Calculated properties

We ran r²SCAN on Li3AlF6 (Pna21) (remark: without LO-TO splitting) and found that its highest phonon wavenumber at q = 0 (without LO–TO splitting) is 694 1/cm.
When SrZnMn(PO4)2 (P-1) is calculated with r2SCAN+U (remark: without LO-TO splitting), the highest phonon wavenumber at q = 0 (without LO–TO splitting) is 1161 1/cm.
We ran r2SCAN+U on BaMnTeO6 (P312) (remark: without LO-TO splitting) and found that its highest phonon wavenumber at q = 0 (without LO–TO splitting) is 694 1/cm.
We ran r²SCAN on LaInF6 (Fm-3m) (remark: has imaginary modes; without LO-TO splitting) and found that its highest phonon wavenumber at q = 0 (without LO–TO splitting) is 590 1/cm.
We ran r²SCAN on K3Ho(PO4)2 (P2_1/m) (remark: without LO-TO splitting) and found that its highest phonon wavenumber at q = 0 (without LO–TO splitting) is 1111 1/cm.
When Bi2Pd2O7 (Fd-3m) is calculated with r²SCAN (remark: has imaginary modes; without LO-TO splitting), the highest phonon wavenumber at q = 0 (without LO–TO splitting) is 613 1/cm.
We ran r²SCAN on L12 FePd3 (Pm-3m) (remark: without LO-TO splitting) and found that its highest phonon wavenumber at q = 0 (without LO–TO splitting) is 218 1/cm.
We ran r2SCAN+U on Cs2Mn(SO4)2·6H2O (P2_1/c) (remark: without LO-TO splitting) and found that its highest phonon wavenumber at q = 0 (without LO–TO splitting) is 3487 1/cm.
We ran r²SCAN on CrOSe (C2/m) (remark: without LO-TO splitting) and found that its highest phonon wavenumber at q = 0 (without LO–TO splitting) is 572 1/cm.
When MgNbOsAl (F-43m) is calculated with r²SCAN (remark: without LO-TO splitting), the highest phonon wavenumber at q = 0 (without LO–TO splitting) is 368 1/cm.
When Bi3ScO6 (R-3) is calculated with r²SCAN (remark: without LO-TO splitting), the highest phonon wavenumber at q = 0 (without LO–TO splitting) is 633 1/cm.
We ran r²SCAN on CaCuP4O12 (C2/c) (remark: without LO-TO splitting) and found that its highest phonon wavenumber at q = 0 (without LO–TO splitting) is 1307 1/cm.
We ran r2SCAN+U on NiFeTeO6 (P4_2nm) (remark: without LO-TO splitting) and found that its highest phonon wavenumber at q = 0 (without LO–TO splitting) is 741 1/cm.
We ran r²SCAN on Cu2CdO4 (I4_1/amd) (remark: without LO-TO splitting) and found that its highest phonon wavenumber at q = 0 (without LO–TO splitting) is 671 1/cm.
We ran r²SCAN on α-Gd2Mo3O12 (remark: without LO-TO splitting) and found that its highest phonon wavenumber at q = 0 (without LO–TO splitting) is 929 1/cm.
We ran r2SCAN+rVV10 on CHF2KO4S2 (P2_1/c) (remark: without LO-TO splitting) and found that its highest phonon wavenumber at q = 0 (without LO–TO splitting) is 3184 1/cm.
When ScPSe3S (P-1) is calculated with r2SCAN+rVV10 (remark: without LO-TO splitting), the highest phonon wavenumber at q = 0 (without LO–TO splitting) is 527 1/cm.
When LaIn2 (Imma) is calculated with r²SCAN (remark: without LO-TO splitting), the highest phonon wavenumber at q = 0 (without LO–TO splitting) is 155 1/cm.
We ran r²SCAN on CaPtIn (Pnma) (remark: without LO-TO splitting) and found that its highest phonon wavenumber at q = 0 (without LO–TO splitting) is 199 1/cm.
When double perovskite Ba2YbNbO6 is calculated with r²SCAN (remark: has imaginary modes; without LO-TO splitting), the highest phonon wavenumber at q = 0 (without LO–TO splitting) is 801 1/cm.
When La4O4SeS2 (Amm2) is calculated with r²SCAN (remark: without LO-TO splitting), the highest phonon wavenumber at q = 0 (without LO–TO splitting) is 491 1/cm.
When Y3Co2Ge3 (Cmcm) is calculated with r²SCAN (remark: without LO-TO splitting), the highest phonon wavenumber at q = 0 (without LO–TO splitting) is 265 1/cm.
When La3ZrSb5 (P6_3/mcm) is calculated with r2SCAN+rVV10 (remark: without LO-TO splitting), the highest phonon wavenumber at q = 0 (without LO–TO splitting) is 224 1/cm.
We ran r²SCAN on YTa7O19 (P-6c2) (remark: without LO-TO splitting) and found that its highest phonon wavenumber at q = 0 (without LO–TO splitting) is 991 1/cm.
We ran r2SCAN+rVV10 on Ba2HfS4 (I4/mmm) (remark: without LO-TO splitting) and found that its highest phonon wavenumber at q = 0 (without LO–TO splitting) is 370 1/cm.
We ran r²SCAN on InRuO4 (P2/c) (remark: without LO-TO splitting) and found that its highest phonon wavenumber at q = 0 (without LO–TO splitting) is 761 1/cm.
We ran r2SCAN+U on BiFeSbO6 (P-3) (remark: without LO-TO splitting) and found that its highest phonon wavenumber at q = 0 (without LO–TO splitting) is 673 1/cm.
We ran r²SCAN on CdSO4·H2O (P2_1/c) (remark: without LO-TO splitting) and found that its highest phonon wavenumber at q = 0 (without LO–TO splitting) is 3304 1/cm.
We ran r²SCAN on Cd5OS4 (I-4m2) (remark: without LO-TO splitting) and found that its highest phonon wavenumber at q = 0 (without LO–TO splitting) is 368 1/cm.
We ran r2SCAN+rVV10 on Rb2Te2 (Pbam) (remark: without LO-TO splitting) and found that its highest phonon wavenumber at q = 0 (without LO–TO splitting) is 165 1/cm.
When Be2(AsO4)(OH)·2H2O (P2_1/c) is calculated with r2SCAN+rVV10 (remark: without LO-TO splitting), the highest phonon wavenumber at q = 0 (without LO–TO splitting) is 3762 1/cm.
We ran r2SCAN+U on Mg5NiO6 (C2/m) (remark: without LO-TO splitting) and found that its highest phonon wavenumber at q = 0 (without LO–TO splitting) is 579 1/cm.